Calculated properties

- Ge(001)-(2×1):Cl, reaction PH3(g) + Cl* → PH2* + HCl(g) (exchange with a surface group; the two bonds swap partners) at a surface Sn atom next to Ge, surface supercell of 2.56 nm²: transition-state theory on ωB97M-V//r2SCAN+rVV10 with a CCSD(T) cluster correction (remark: not checked against measurements) log10 of the number of barrier crossings per second per free site from the gas at 1 Torr, 300 °C -3.3, log10 of the number of barrier crossings per second per free site from the gas at 1 Torr, 400 °C -2.5, log10 of the number of barrier crossings per second per free site from the gas at 1 Torr, 500 °C -1.9
- Ge(100)-(2×1), with one H on each dimer atom, etch step (*Ge)2GeI2 + HI(g) → (*Ge)GeI3 + *GeH (HI breaking the Ge-Ge back bond; once the site has reacted with 1 HI), 1.28 nm² cell: transition-state theory on r2SCAN+rVV10 (remark: this method missed its lab check on barriers; a lower path may exist) decadic logarithm of the barrier-crossing frequency per vacant site in s⁻¹ from the gas at 1 Torr and 25 °C -13.7, decadic logarithm of the barrier-crossing frequency per vacant site in s⁻¹ from the gas at 1 Torr and 250 °C -6.6, decadic logarithm of the barrier-crossing frequency per vacant site in s⁻¹ from the gas at 1 Torr and 600 °C -2.6, log10(k/s⁻¹) for barrier crossing from the adsorbed state at 25 °C -7.8, log10(k/s⁻¹) for barrier crossing from the adsorbed state at 250 °C 0.8, log10(k/s⁻¹) for barrier crossing from the adsorbed state at 600 °C 5.4
- (2×1)-reconstructed Si(100) surface with each dimer atom capped by a single H, etch step (*Si)2(*SiH)Si• + HCl(g) → (*Si)2(*SiH)SiCl + H(g) (the dangling bond taking Cl from HCl), in-plane cell area of 1.18 nm²: transition-state theory on rev-vdW-DF2//r2SCAN+rVV10 (remark: r2SCAN+rVV10 missed its lab check on barriers; semilocal DFT tends to lower or remove radicals' barriers) decadic logarithm of the barrier-crossing frequency per vacant site in s⁻¹ from the gas at 1 Torr and 25 °C -2.8, decadic logarithm of the barrier-crossing frequency per vacant site in s⁻¹ from the gas at 1 Torr and 250 °C 0.1, decadic logarithm of the barrier-crossing frequency per vacant site in s⁻¹ from the gas at 1 Torr and 600 °C 1.9, log10(k/s⁻¹) for barrier crossing from the adsorbed state at 25 °C 2.3, log10(k/s⁻¹) for barrier crossing from the adsorbed state at 250 °C 6.9, log10(k/s⁻¹) for barrier crossing from the adsorbed state at 600 °C 9.4
- α-cristobalite SiO2(101) with 4.9 single silanols per nm², reaction O-H* + SnCl4 → O-SnCl3* + HCl (first ligand exchange), 1.63 nm² cell: transition-state theory on HSE06-D3(BJ)//r2SCAN+rVV10 with a CCSD(T) cluster correction (remark: r2SCAN+rVV10 missed its lab check on barriers) log10 of the number of barrier crossings per second per free site from the gas at 1 Torr and 100 °C -3.7, log10 of the number of barrier crossings per second per free site from the gas at 1 Torr and 200 °C -2.9, log10 of the number of barrier crossings per second per free site from the gas at 1 Torr and 300 °C -2.3, log10 of the number of barrier crossings per second per free site from the gas at 1 Torr and 400 °C -1.9, log10(k/s⁻¹) from the adsorbed state at 100 °C 0.3, log10(k/s⁻¹) from the adsorbed state at 200 °C 2.8
- Si$_{0.5}$Ge$_{0.5}$(100) with Si–Ge heterodimers capped by OH at Si and H at Ge, on alternate sides of the row, etch step (*GeH)(*Si)2Si(OH) + H2O(g) → (*Si)2Si(OH)2 + *GeH2 (H2O breaking the Si-Ge dimer bond), Si site with starting neighbours O 1.66 Å, Si 2.35 Å, Si 2.37 Å, Ge 2.47 Å, cell area 1.22 nm²: transition-state theory on r2SCAN+rVV10 (remark: this method missed its lab check on barriers; one random arrangement of the alloy) common logarithm of the reaction frequency per free site in s⁻¹ at 25 °C, gas supplied at 1 Torr -9.6, common logarithm of the reaction frequency per free site in s⁻¹ at 250 °C, gas supplied at 1 Torr -4.5, common logarithm of the reaction frequency per free site in s⁻¹ at 600 °C, gas supplied at 1 Torr -1.7, log10(k/s⁻¹) from the adsorbed state at 25 °C -9.5, log10(k/s⁻¹) from the adsorbed state at 250 °C -0.3, log10(k/s⁻¹) from the adsorbed state at 600 °C 4.6
- bare anatase TiO2(101), etch step CF3I(g) → CF3 (on 1 O and 1 Ti) + I (on 1 Ti) (CF3I breaking its C-I bond), 1.16 nm² cell: transition-state theory on HSE06-D3(BJ)//r2SCAN+rVV10 (remark: not checked against measurements) decadic logarithm of the barrier-crossing frequency per vacant site in s⁻¹ from the gas at 1 Torr and 25 °C -28.7, decadic logarithm of the barrier-crossing frequency per vacant site in s⁻¹ from the gas at 1 Torr and 250 °C -15.7, decadic logarithm of the barrier-crossing frequency per vacant site in s⁻¹ from the gas at 1 Torr and 600 °C -8.6, log10(k/s⁻¹) for barrier crossing from the adsorbed state at 25 °C -26.6, log10(k/s⁻¹) for barrier crossing from the adsorbed state at 250 °C -9.5, log10(k/s⁻¹) for barrier crossing from the adsorbed state at 600 °C -0.4
- SiC (4H polytype, (0001) surface, each top Si singly H-terminated), etch step (*C)2Si(OH)2 + H2O(g) → (*C)Si(OH)3 + *CH (H2O breaking the Si-C back bond; once the site has reacted with 1 H2O), in-plane cell area of 0.98 nm²: transition-state theory on r2SCAN+rVV10 (remark: this method missed its lab check on barriers; on the hexagonally stacked one of this polytype's two terraces) decadic logarithm of the barrier-crossing frequency per vacant site in s⁻¹ from the gas at 1 Torr and 25 °C -29.4, decadic logarithm of the barrier-crossing frequency per vacant site in s⁻¹ from the gas at 1 Torr and 250 °C -16.2, decadic logarithm of the barrier-crossing frequency per vacant site in s⁻¹ from the gas at 1 Torr and 600 °C -9.1, log10(k/s⁻¹) for barrier crossing from the adsorbed state at 25 °C -25.7, log10(k/s⁻¹) for barrier crossing from the adsorbed state at 250 °C -10.0, log10(k/s⁻¹) for barrier crossing from the adsorbed state at 600 °C -1.6
- fluorinated (110) face of rutile-phase SnO$_{2}$ carrying 9.3 fluorine atoms per square nanometer, ligand transfer F* + HCl → Cl* + HF, which hands Cl to a top Sn atom (originally bonded to 5 O and 1 F), cell area 1.29 nm²: transition-state theory on RPBE//r2SCAN+rVV10 (remark: r2SCAN+rVV10 missed its lab check on barriers; sensitive to the slab's thickness) common logarithm of the reaction frequency per free site in s⁻¹ at 150 °C, gas supplied at 1 Torr -11.2, common logarithm of the reaction frequency per free site in s⁻¹ at 250 °C, gas supplied at 1 Torr -8.6, common logarithm of the reaction frequency per free site in s⁻¹ at 350 °C, gas supplied at 1 Torr -6.8
- bare aluminum (111) facet, etch step CF4(g) → CF2 (on 1 Al) + 2 F (each on 1 Al) (CF4 breaking its C-F bond), cell area 1.10 nm²: transition-state theory on r2SCAN+rVV10 (remark: not checked against measurements) common logarithm of the reaction frequency per free site in s⁻¹ at 25 °C, gas supplied at 1 Torr -15.1, common logarithm of the reaction frequency per free site in s⁻¹ at 250 °C, gas supplied at 1 Torr -7.0, common logarithm of the reaction frequency per free site in s⁻¹ at 600 °C, gas supplied at 1 Torr -2.4, log10(k/s⁻¹) from the adsorbed state at 25 °C -7.4, log10(k/s⁻¹) from the adsorbed state at 250 °C 1.4
- fluorinated m-HfO$_{2}$($\bar{1}$11) with 18.3 F/nm², ligand transfer F* + SiCl(CH3)3 → Cl* + SiF(CH3)3, which hands Cl to a top Hf atom (originally bonded to 5 F and 3 O), cell area 1.31 nm²: transition-state theory on rev-vdW-DF2//r2SCAN+rVV10 (remark: r2SCAN+rVV10 missed its lab check on barriers; a lower path may exist; a surface atom is also pulled from its site; the starting site has a lower form; the surface is metastable, as it has a lower form) common logarithm of the reaction frequency per free site in s⁻¹ at 150 °C, gas supplied at 1 Torr -13.0, common logarithm of the reaction frequency per free site in s⁻¹ at 250 °C, gas supplied at 1 Torr -10.5, common logarithm of the reaction frequency per free site in s⁻¹ at 350 °C, gas supplied at 1 Torr -8.8, log10(k/s⁻¹) from the adsorbed state at 150 °C -6.2, log10(k/s⁻¹) from the adsorbed state at 250 °C -2.8, log10(k/s⁻¹) from the adsorbed state at 350 °C -0.5
- (110)-oriented GaP surface, otherwise free of adsorbates, reaction AsH3(g) + CH3* → AsH2* + CH4(g) (exchange with a surface group; the molecule's H atom bonds to the surface group's C atom, and the rest of the molecule stays on the surface) at a surface Ga atom, a neighbouring P is H-terminated, 1.25 nm² supercell: transition-state theory on HSE06-D3(BJ)//r2SCAN+rVV10 (remark: not checked against measurements) log10 of the number of barrier crossings per second per free site from the gas at 1 Torr and 400 °C 0.6, log10 of the number of barrier crossings per second per free site from the gas at 1 Torr and 550 °C 0.8, log10 of the number of barrier crossings per second per free site from the gas at 1 Torr and 700 °C 0.9, log10(k/s⁻¹) from the adsorbed state at 400 °C 4.2, log10(k/s⁻¹) from the adsorbed state at 550 °C 5.6, log10(k/s⁻¹) from the adsorbed state at 700 °C 6.5
- clean (010) face of β-Ga$_{2}$O$_{3}$, reaction H2 → H* + H* (dissociative adsorption), surface supercell of 1.37 nm²: transition-state theory on r2SCAN+rVV10 (remark: this method missed its lab check on barriers) log10 of the number of barrier crossings per second per free site from the gas at 1 Torr, 100 °C 5.3, log10 of the number of barrier crossings per second per free site from the gas at 1 Torr, 200 °C 4.9, log10 of the number of barrier crossings per second per free site from the gas at 1 Torr, 300 °C 4.6, log10 of the number of barrier crossings per second per free site from the gas at 1 Torr, 400 °C 4.4, log10(k/s⁻¹) from the adsorbed state at 100 °C 11.5, log10(k/s⁻¹) from the adsorbed state at 200 °C 11.6
- otherwise clean GaN(10-10), reaction SiH2Cl2(g) + NH2* → NH(SiH2Cl)* + HCl(g) (exchange with a surface group; the two bonds swap partners) at a surface Ga atom, a neighbouring N bears H, 1.32 nm² cell: transition-state theory on rev-vdW-DF2//r2SCAN+rVV10 (remark: not checked against measurements; a barrierless path may exist; a lower path may exist; the products lie above the transition state) log10 of the number of barrier crossings per second per free site from the gas at 1 Torr, 700 °C 4.4, log10 of the number of barrier crossings per second per free site from the gas at 1 Torr, 900 °C 4.0, log10 of the number of barrier crossings per second per free site from the gas at 1 Torr, 1100 °C 3.8, log10 of the rate constant in s⁻¹ from an intermediate at 700 °C 7.0, log10 of the rate constant in s⁻¹ from an intermediate at 900 °C 8.3, log10 of the rate constant in s⁻¹ from an intermediate at 1100 °C 9.2
- amorphous HfF$_{4}$ model, ligand transfer F* + SiBr4 → Br* + SiFBr3, which hands Br to a top Hf atom (originally bonded to 6 F), cell area 1.39 nm²: transition-state theory on HSE06-D3(BJ)//r2SCAN+rVV10 (remark: r2SCAN+rVV10 missed its lab check on barriers; one site of one small amorphous model) common logarithm of the reaction frequency per free site in s⁻¹ at 150 °C, gas supplied at 1 Torr -2.4, common logarithm of the reaction frequency per free site in s⁻¹ at 250 °C, gas supplied at 1 Torr -2.0, common logarithm of the reaction frequency per free site in s⁻¹ at 350 °C, gas supplied at 1 Torr -1.8, log10(k/s⁻¹) from the adsorbed state at 150 °C 3.2, log10(k/s⁻¹) from the adsorbed state at 250 °C 4.8, log10(k/s⁻¹) from the adsorbed state at 350 °C 6.0
- fluorinated ZnO(10$\bar{1}$0) in the wurtzite structure, 11.9×10¹⁴ F/cm², ligand transfer F* + CH3COCl → Cl* + CH3COF, which hands Cl to a top Zn atom (originally bonded to 4 F and 1 O), cell area 1.34 nm²: transition-state theory on RPBE//r2SCAN+rVV10 (remark: r2SCAN+rVV10 missed its lab check on barriers; a higher saddle may lie on the way; the barrier may be largely the molecule's release from another site; the surface is metastable, as it has a lower form) common logarithm of the reaction frequency per free site in s⁻¹ at 150 °C, gas supplied at 1 Torr -11.8, common logarithm of the reaction frequency per free site in s⁻¹ at 250 °C, gas supplied at 1 Torr -9.4, common logarithm of the reaction frequency per free site in s⁻¹ at 350 °C, gas supplied at 1 Torr -7.7
- a-Si$_{2}$N$_{2}$O slab carrying 1.7 NH$_{2}$, 3.4 OH and 3.4 NH per nm² of surface, etch step (*N)(*O)2SiF + HCl(g) → (*N)(*O)SiClF + *OH (HCl breaking the Si-O back bond), Si with F at 1.59 Å, O at 1.62 and 1.62 Å and N at 1.70 Å in the initial state, 1.62 Å bond ruptured, 1.18 nm² per cell: transition-state theory on r2SCAN+rVV10 (remark: this method missed its lab check on barriers; its edge-sharing tetrahedra may be unusually reactive; one patch of a glass that a learned potential made; one site of one small amorphous model; the surface is metastable, as it has a lower form) decadic logarithm of the barrier-crossing frequency per vacant site in s⁻¹ from the gas at 1 Torr and 25 °C -8.7, decadic logarithm of the barrier-crossing frequency per vacant site in s⁻¹ from the gas at 1 Torr and 250 °C -4.1, decadic logarithm of the barrier-crossing frequency per vacant site in s⁻¹ from the gas at 1 Torr and 600 °C -1.5